{"formula": "Si(100)-(2×1), with one H on each dimer atom", "case": "band of the C-H stretch of CH3 bonded to N (one mode per cell) at the reacting site after the step Si-H* + Hf(NEtMe)4 → Si-NEtMe* + HfH(NEtMe)3, 1.2 nm² cell", "xc": "r²SCAN+rVV10", "remark": "not checked against measurements; this method's intensities are noisy on Si and Ge, and weak ones by twofold or more; the product may have lower forms", "infrared intensity (per cell, field normal to the surface) [km/mol]": 15}
{"formula": "α-cristobalite SiO2(101) surface with 4.9 single silanol groups per nm²", "case": "band of the O-H stretch of OH bonded to Hf (the highest in wavenumber of 3 such; one mode per cell) at the reacting site before the step Hf-O-H* + ZrCl4 → Hf-O-ZrCl3* + HCl (earlier: HfCl4 binds at O-H and loses Cl as HCl, then H2O replaces the grafted group's Cl with OH, releasing HCl (three times)), in-plane cell area of 1.6 nm²", "xc": "DFT-PBEsol", "remark": "not checked against measurements; rough, from few k-points", "infrared intensity (per cell, summed over both in-plane directions) [km/mol]": 78}